Simulation summary

Task: estimate the r2SCAN molecular dynamics result for one impact of a neutral 50 eV Kr atom on HfO2(-111) (monoclinic, clean surface) (incident along the normal, on a line that passes 0.80 Å from O 1.2 Å below the top and 1.59 Å from Hf 1.2 Å below the top, slab at 0 K) (remark: not checked against measurements; one trajectory, not a mean).
Answer: final kinetic energy of the scattered Kr atom 2.10 eV, final-to-initial energy ratio of scattered Kr 4.2 %, angle of emergence of the backscattered Kr from the normal 11 ° and scattering angle of reflected Kr relative to the incident direction 169 °

Task: estimate the rev-vdW-DF2 on r2SCAN+rVV10 geometries result for the reaction La-O + H2 → La-H + H-O of one molecule with one La-O bond in non-crystalline La2Si2O7 (at one 2.43 Å bond picked as typical, with the attacked La bonded to 8 O, and the leaving O to 1 Si and 2 La at angles of 108° and 157° to the bond) (remark: not checked against measurements; a learned potential made the glass; the search is unsure in glasses with a metal).
Answer: insertion energy of the intact molecule from the gas phase to a site beside the bond in the empty glass 0.32 eV

Q: What does HISS give for O interstitial near the amorphous Al2O3/amorphous SiO2 interface (5.5 Å into the amorphous SiO2 from interface 1, bonded to 2 Si at charge +1, bonded to 2 Si at charge -2) (remark: one site in one model; the defect moves or rebonds away from this site; not converged with the cell's size; the same calculation in HSE06 missed its lab check)?
A: The (+1/0) charge transition level above the VBM of amorphous Al2O3 is 1.17 eV.

Q: What does ωB97X-D3(BJ) give for the gas-phase ligand exchange NbCl5 + In(CH3)3 → Nb(CH3)Cl4 + In(CH3)2Cl?
A: The bond length r(Nb–Cl) (reactant 1, reacting bond) is 2.30 Å, the Mayer bond order in reactant 1 of the Nb–Cl bond involved in the reaction is 1.13, the Hirshfeld charge of Nb in the first reactant is 0.74 e, the In–C bond length (reacting bond, second reactant) is 2.15 Å, the MBO of the reacting In–C bond in reactant 2 is 1.03 and the q(In) (Hirshfeld, second reactant) is 0.60 e.

Q: What does DFT (PBEsol) give for the band of the O-H stretch of hydrogen-bonded OH bonded to Hf and Si (one mode per cell) at the reacting site before the step O-HfBr3* + H → O-HfBr2* + HBr (earlier: HfBr4 binds at O-H and loses Br as HBr) on α-cristobalite SiO2(101) surface with 4.9 single silanol groups per nm² (1.6 nm² cell)?
A: The d_avg of the bonds involved in the stretching mode is 0.999 Å.

Task: estimate the BEEF-vdW on rescaled rev-vdW-DF2 geometries result for Cu on one N site 0.8 Å below the N-terminated ε-TaN(10-11) surface (Cu relaxes off the site) (remark: the same calculation in rev-vdW-DF2 missed its lab check on pure metals).
Answer: E_f(Cu_N) with μ_Cu from bulk Cu and μ_N = E(NH3, g) − 3/2 E(H2) 1.75 eV and segregation energy relative to the equivalent site 4.8 Å below the surface (negative if this site is favored) -4.75 eV

Task: estimate the r2SCAN+rVV10 with spin–orbit coupling result for complex of Co_W and a nearby H adatom in unsupported monolayer 2H-WSe2 (remark: such values missed their lab check).
Answer: E(1+/0) - E_VBM -0.05 eV, E_CBM - E(1+/0) 1.46 eV, ε(+1/0) vs. vacuum -5.14 eV, E(0/1−) - E_VBM 0.92 eV, E_CBM - E(0/1−) 0.49 eV and ε(0/-1) vs. vacuum -4.17 eV

Task: estimate the harmonic transition-state theory on r2SCAN+rVV10//rev-vdW-DF2 result for CO* → C* + O* over Al–Co-terminated CoAl(110) bearing 6.6 CO per nm² (0.91 nm² cell) (remark: the same calculation in rev-vdW-DF2 missed its lab check on clean surfaces' barriers; the layer rearranges into a higher form than its reference, and a lower one may exist; the energy of spin polarization is rev-vdW-DF2's; the slab's lower magnetic state isn't used).
Answer: log10(k_rev/s⁻¹) at 300 °C, per site at unit coverages -4.5

Task: estimate the RPBE-D3//r2SCAN+rVV10 result for MoF6 adsorbed on the clean β-Si3N4(0001) surface (coverage 0.67 per nm², intact) (remark: not checked against measurements; partly dissociated, with a bond stretched by over 18%; the gap nearly closes, so it's sensitive to the cell and method; the surface is metastable, as it has a lower form; at best metastable, as a reacted form is lower in r2SCAN+rVV10).
Answer: Ead (negative values indicate attraction to the surface) -1.51 eV

Task: estimate the RPBE result for Al1 As1 (F-43m, cubic) (in uniaxial strain normal to (110), lateral lattice held).
Answer: true tensile stress at 18% strain 13.0 GPa, true tensile stress at 21% strain 13.6 GPa, true tensile stress at 24% strain 13.8 GPa, true tensile stress at 27% strain 13.9 GPa, true tensile stress at 30% strain 13.6 GPa and true tensile stress at 33% strain 13.2 GPa

Q: What does r2SCAN with HSE06 band edges give for W in an interstitial position (W_i) in MgAl2O4 spinel (in the growth that favours it most, with chemical potentials relative to the elements of 0 eV for W) (remark: a lower state may be missing; an unsure finite-size correction; not checked against measurements)?
A: The defect formation energy ΔHD,q (q = +4, EF = EV) is -5.65 eV, the defect formation energy ΔHD,q (q = +3, EF = EV) is -2.98 eV, the defect formation energy ΔHD,q (q = -4, EF = EV) is 41.52 eV and the formation energy (EF = Eg/2) is 7.79 eV.

Task: estimate the transition-state theory with Eckart tunneling on PBE0-D3(BJ)//ωB97X-D3(BJ) result for the protolytic elimination of HI from HfI4 + PH3 to form Hf(PH2)I3 in the gas phase (remark: the same calculation in ωB97M-V missed its lab check on rates).
Answer: log10(k∞/cm³ molecule⁻¹ s⁻¹) at 100 °C -29.9, log10(k∞/cm³ molecule⁻¹ s⁻¹) at 200 °C -26.2, log10(k∞/cm³ molecule⁻¹ s⁻¹) at 300 °C -23.8 and log10(k∞/cm³ molecule⁻¹ s⁻¹) at 400 °C -22.0

Q: What does HSE06 hybrid DFT give for a defect pair of an O monovacancy and a Ga-on-Zr substitution (V_O–Ga_Zr) in monoclinic ZrO2 (charge 0, spin 1/2, on the O site with 3 Zr at a mean 2.09 Å, about C1 symmetry, nucleus: O with 3 Zr at 2.06 to 2.17 Å, 4.58 Å from the atom with the most spin) (remark: this charge is never the stable one)?
A: The p-projected spin magnetization within the atom's PAW sphere is 0.020 electrons.

Q: What does DFT (PBEsol) give for a random distribution of Ag on the W sublattice of W (Im-3m, cubic) (6.0 per 100 lattice sites)?
A: The DOS at EF is 0.48 states/(eV atom).

Task: estimate the PBEsol on r2SCAN+rVV10 geometries result for a free-standing (011) film of 8 cation layers cut from polar orthorhombic (Pca21) Hf0.5Zr0.5O2 (polar axis c, Hf and Zr in alternate planes, with 1 × (F⁻ added on the positive face and O replaced by F on the negative face) per 37 Å² cell) (remark: not checked against measurements; the bare film is only metastable).
Answer: energy change ΔE on adding charges to the faces of the bare film by uptake of HF and loss of H2O (per pair, negative when favoured) -3.558 eV

Q: What does r2SCAN on r2SCAN+rVV10 geometries give for a Cl atom (bonded to 2 Zn of the surface) of reacted SiMe3Cl (split into C3H9Si (on O) and Cl (on Zn)) on bare (10-10) facet of hexagonal wurtzite ZnO (coverage 0.75 per nm²) (remark: other products may be lower)?
A: The ground-state QTAIM charge of Cl is -0.62 e, the Bader charge on Cl in the core-hole state, including the charge of the hole is 0.05 e and the adsorbate Bader electron gain in the core-hole state (overstates charge transfer) is 0.29.

Task: estimate the r2SCAN meta-GGA result for an In atom (bonded to 6 O; to 5 O without the defect; 2.74 Å from the defect) at interstitial H (charge +1; as a hydroxyl; nearest metals In at 2.5 Å, Ga at 2.7 Å, In at 2.7 Å, In at 2.8 Å and Ga at 2.9 Å) in amorphous In-Ga-O with In:Ga = 1:1 (remark: such values missed their lab check, which had only other elements; a learned potential made the glass).
Answer: quadrupole coupling constant C_Q of ¹¹⁵In -374 MHz and quadrupole asymmetry parameter η 0.52

Q: What does r2SCAN ΔSCF give for a defect pair of a C-on-N substitution and antisite B on the N sublattice (C_N–B_N) in h-BN (P6_3/mmc, hexagonal) (at the measured lattice, charge +1, atom: N with 3 B at 1.45 to 1.49 Å, 2.8 Å from the defect) (remark: such values missed their lab check)?
A: The ΔBE(N 1s) vs. defect-free bulk is 1.24 eV, the initial-state contribution to the N 1s core-level shift relative to the perfect crystal is 1.50 eV and the final-state contribution to the N 1s core-level shift relative to the perfect crystal is -0.26 eV.

Task: estimate the LAK on r2SCAN geometries result for an O atom (bonded to 1 In and 2 Ga; 3.22 Å from the defect) at interstitial H (charge -1; as a hydroxyl; nearest metals Ga at 2.3 Å, Ga at 2.4 Å, In at 2.5 Å, Ga at 2.6 Å and In at 2.9 Å) in amorphous In-Ga-Zn-O (In:Ga:Zn = 1:2:1) (remark: such values missed their lab check; a learned potential made the glass; metals trap two of the electrons, and in HSE06 such forms are almost never as stable as charge +1; includes a lasting rearrangement of the glass).
Answer: nuclear quadrupole coupling constant C_Q of ¹⁷O 5.53 MHz

Q: What does optB88-vdW//rev-vdW-DF2 give for RhF6 adsorbed on Al/Rh-terminated RhAl(110) precovered with 15.8 Rh per nm² (1.01 nm² cell) (remark: the same calculation in rev-vdW-DF2 missed its lab check on clean surfaces; the surface itself rearranges; the program warned about an electronic state)?
A: The adsorption energy, with more negative values meaning stronger binding is -4.47 eV.

Q: What does PBEsol ΔSCF on r2SCAN+rVV10 geometries give for an N atom (bonded to 2 C and Si, and to Pd of the surface) of intact adsorbed SiMe3(NMe2) on pristine palladium (111) substrate (coverage 0.95 per nm²) (remark: its lab check passed, but had no case like this)?
A: The N 1s BE (vs. EF, one-point calibration to experiment) is 398.84 eV.

Task: estimate the RPBE//rev-vdW-DF2 result for the reaction MoF5(g) + H2(g) + NH3(g) → MoN(s) + 5 HF(g) (remark: this method missed its lab check, putting depositions too far uphill).
Answer: electronic reaction energy ΔEr 1.03 eV, Gibbs reaction energy at 200 °C, all gases at 1 bar each -0.02 eV, Gibbs reaction energy at 300 °C, all gases at 1 bar each -0.25 eV and Gibbs reaction energy at 400 °C, all gases at 1 bar each -0.47 eV

Task: estimate the HISS result for V_Ga near the interface of pseudomorphic Al0.25Ga0.75N on GaN(0001) (4.2 Å into the Al0.25Ga0.75N from interface 1, the Ga face, (0001), of GaN against Al0.25Ga0.75N) (remark: one site in one model; shallow levels aren't counted; the defect moves or rebonds away from this site; a broken-symmetry spin state).
Answer: equilibrium charge state with EF = E_VBM of GaN 4 e and q(EF = E_CBM), GaN -3 e

Task: estimate the PBE0-D3(BJ)/SMD//B3LYP-D4 result for H3PO4-mediated Ti–O bond scission in the TiO2 model cluster Ti(OH)F2-OTi(OH)3 in water (3 further explicit waters, etchant at 1 mol/L, a path on which the metal first binds the new group) (remark: this method missed its lab check; includes the metal's uptake of water; the metal may hold too few waters; forms with a further bridge, which can be much lower, were left out).
Answer: Gibbs free energy at 25 °C of the 3rd intermediate (bond uncleaved, newly coordinated non-aqua ligand on the metal) minus that of the isolated reactants -24.2 kJ/mol, fourth transition-state free energy with respect to infinitely separated reactants (titanium–oxygen bond cleavage, 25 °C) 6.7 kJ/mol and ΔGPC relative to isolated reactants (T = 25 °C) -23.5 kJ/mol